Computed values

LDA gives RbBrF2 (space group P63/mmc) a formation energy of -2.00 eV per atom.
rev-vdW-DF2 predicts that ordered Ge0.625Si0.375 (space group R3m) (remark: doubtful: it includes the strain energy of another functional's geometry) has a formation energy of 0.03 eV per atom.
r²SCAN predicts that Ag3Cd2BiO6 (space group C2/m) has a formation energy of -0.81 eV per atom.
vdW-DF3-opt1 predicts that AgCuCdGeSe4 (space group I-4) (remark: doubtful: it includes the strain energy of another functional's geometry) has a formation energy of -0.26 eV per atom.
r²SCAN gives TiMoNbIr (space group F-43m) a formation energy of -0.38 eV per atom.
GGA-PBEsol predicts that AgTlGeBr6 (space group P312) has a formation energy of -0.62 eV per atom.
r2SCAN+rVV10 predicts that ordered W0.5Mo0.5Ge0.75Si1.25 (space group P4mm) has a formation energy of -0.24 eV per atom.
r²SCAN gives Mg2SrS3 (space group P-3m1) a formation energy of -1.87 eV per atom.
LDA predicts that ordered Y3Zn0.5Hg1.5In (space group I4mm) (remark: doubtful: it includes the strain energy of another functional's geometry) has a formation energy of -0.58 eV per atom.
LDA predicts that YTi5Al4 (space group P4/mmm) (remark: doubtful: it includes the strain energy of another functional's geometry) has a formation energy of -0.23 eV per atom.
r2SCAN+D3(BJ)-ATM gives ordered Sr2In0.5Ga2.5Si (space group Imm2) a formation energy of -0.55 eV per atom.
vdW-DF2 predicts that CdY2ScN (space group P4/mmm) has a formation energy of -0.91 eV per atom.
SevenNet-0 (machine-learned potential) gives ordered K0.5Na0.5ZrO3 (space group Cm) a formation energy of -2.46 eV per atom.
LDA predicts that LiTaIrGa (space group F-43m) has a formation energy of -0.60 eV per atom.
PET-MAD-S 1.6 (machine-learned potential) gives ZrTiSi2 (space group Amm2) a formation energy of -0.86 eV per atom.
r²SCAN gives NbW4TiC6 (space group P-6m2) a formation energy of -0.25 eV per atom.
LDA predicts that YAgOSe (space group R-3m) has a formation energy of -2.12 eV per atom.
r2SCAN+SOC gives CsRbLi2Zn2S4 (space group C2) a formation energy of -1.30 eV per atom.
WC gives AlGeP (space group P3m1) (remark: doubtful: it includes the strain energy of another functional's geometry) a formation energy of -0.35 eV per atom.
r2SCAN+SOC predicts that HfNbN2 (space group Pmmn) (remark: doubtful: it includes the strain energy of another functional's geometry) has a formation energy of -1.52 eV per atom.
LDA gives Mn6N (space group P-31m) a formation energy of -0.27 eV per atom.
GGA-PBEsol predicts that Ge4S3Se (space group I4/mmm) has a formation energy of -0.28 eV per atom.
optB88-vdW gives In3SeS (space group P2/m) a formation energy of -0.47 eV per atom.
rSCAN gives Zr3N (space group R-3c) a formation energy of -1.06 eV per atom.